DFT-PBEsol run on monoclinic In6GaAs2PSb4 (Cm) finished: mixing enthalpy with respect to Cm In6GaAs3Sb4 and Cm In6GaP3Sb4 = -1.513 meV per atom
DFT-r2SCAN run on In6GaAsP2Sb4 (Cm) finished: mixing enthalpy with respect to Cm In6GaAs3Sb4 and Cm In6GaP3Sb4 = -2.271 meV per atom